Calculated properties

## 4H-SiC, Ti-on-Si substitution complexed with a C-on-Si antisite, 4H polytype, charge -1, spin 1/2, on the quasi-cubic site of Si and the quasi-cubic site of Si, about C1 symmetry, nucleus: Si with 4 C at 1.84 to 1.91 Å, 3.01 Å from the atom with the most spin
r2SCAN on HSE06 geometries results
net unpaired spin inside the atomic Voronoi polyhedron: 0.011 electrons

## ordered Hf0.5Zr0.5O2 (Pc), Y-on-Hf substitution complexed with a C-on-O substitution, polar orthorhombic phase, Hf and Zr in alternate (001) planes, charge 0, spin 1/2, on the O site with 2 Hf and 2 Zr at a mean 2.19 Å, about C1 symmetry, nucleus: Y with 7 O at 2.16 to 3.02 Å and 1 C at 2.61 Å, part of the defect, 2.61 Å from the atom with the most spin
r2SCAN on HSE06 geometries results
remark: this charge is never the stable one
net unpaired spin inside the atomic Voronoi polyhedron: 0.026 electrons